{"compound": "Q³ α-cristobalite SiO₂(101) surface (4.9 SiOH nm⁻²)", "system": "band of the umbrella of CH3 bonded to Si (3 modes per cell) at the reacting site before the step O-SiMe3* + InMe3 → O-InMe2* + SiMe4 (earlier: SiMe3(NMe2) binds at O-H and loses NMe2 as HNMe2), supercell cross-section 1.6 nm²", "method": "rev-vdW-DF2", "remark": "not checked against measurements", "infrared intensity I⊥ (per cell, field perpendicular to the surface plane) [km/mol]": 16}